Relaxed structures from a DFT study of the recoil ejection of OH from the surface of a rearranged form of hydroxylated hexagonal La2O3(0001), with OH

They can include metastable forms, forms that only their symmetry keeps from distorting, and reference structures, such as a clean host or a free molecule. Many lattices were held, and may come from another functional. Learned potentials proposed many of the starting structures, and made any amorphous part.

A slab (12 H, 36 La and 60 O atoms), relaxed in r2SCAN with the first 45 atoms held:
108
Lattice="11.7859 0 0 -5.893 10.2069 0 0 0 26.3" pbc="T T F"
O 1.963 1.134 2
O 5.892 1.134 2
O 9.82 1.134 2
O -0.001 4.536 2
O 3.927 4.536 2
O 7.856 4.536 2
O -1.966 7.938 2
O 1.963 7.938 2
O 5.891 7.938 2
La -0.001 2.267 2.603
La 3.928 2.267 2.603
La 7.856 2.267 2.603
La -1.965 5.67 2.603
La 1.963 5.67 2.603
La 5.892 5.67 2.603
La -3.93 9.072 2.603
La -0.001 9.072 2.603
La 3.928 9.072 2.603
O 3.926 0 4.106
O 7.855 0 4.106
O 11.784 0 4.106
O 1.962 3.402 4.106
O 5.891 3.402 4.106
O 9.82 3.402 4.106
O -0.002 6.805 4.106
O 3.926 6.805 4.106
O 7.855 6.805 4.106
La 1.96 1.131 5.585
La 5.888 1.131 5.585
La 9.817 1.131 5.585
La -0.005 4.533 5.585
La 3.924 4.533 5.585
La 7.853 4.533 5.585
La -1.969 7.936 5.585
La 1.96 7.936 5.585
La 5.888 7.936 5.585
O -0.004 2.265 6.241
O 3.924 2.265 6.241
O 7.853 2.265 6.241
O -1.969 5.668 6.241
O 1.96 5.668 6.241
O 5.889 5.668 6.241
O -3.933 9.07 6.241
O -0.004 9.07 6.241
O 3.924 9.07 6.241
O 1.886 1.126 8.029
O 5.879 1.063 8.019
O 9.911 1.164 8.035
O 5.888 7.949 7.98
O 3.969 4.566 8.111
O 7.795 4.575 8.094
O -1.918 7.901 8.109
O 1.91 7.907 8.131
O -0.015 4.563 8.28
La 3.885 2.222 8.697
La 7.881 2.217 8.702
La -2.067 5.656 8.744
La 5.885 5.777 8.744
La -3.922 9.05 8.735
La -0.007 9.103 8.7
La 3.923 9.087 8.727
La 0.025 2.267 8.793
La 2.047 5.637 8.782
O 5.895 2.851 10.139
O 5.943 9.787 10.219
O 2.296 3.205 10.263
O -4.072 7.105 10.291
O 4.024 7.271 10.314
O 3.638 0.164 10.382
O 8.163 0.261 10.374
O 9.256 3.241 10.397
H 5.873 3.689 10.671
H -0.074 0.392 10.776
O 0.017 8.704 11.046
O 1.698 5.807 11.141
O -1.648 5.867 11.101
O 5.828 5.208 11.29
O -0.123 1.973 11.354
La 5.781 0.894 11.822
La 8.08 4.738 11.799
La 5.856 7.667 11.813
La 2.141 1.345 11.891
La 3.67 4.509 11.924
La 2.047 7.971 11.939
La 9.465 1.392 11.991
La -0.012 4.483 11.98
La -1.97 7.988 12.015
O 4.106 2.332 12.541
O 4.312 9.373 12.731
O 7.335 2.6 12.773
O -4.178 9.3 12.768
O 3.865 6.56 13.301
O 0.019 6.787 13.256
O -1.894 3.648 13.36
O 1.698 3.555 13.393
O 7.942 6.597 13.365
O 1.69 9.987 13.384
H 3.92 9.283 13.611
O -1.253 9.751 13.561
H 7.368 2.446 13.727
H -4.09 8.994 13.68
H 0.986 9.855 14.038
H 4.16 0.127 14.16
H 0.004 6.927 14.212
H 2.05 3.414 14.279
H -1.964 3.737 14.317
H 7.972 6.491 14.323
H 3.871 6.616 14.264
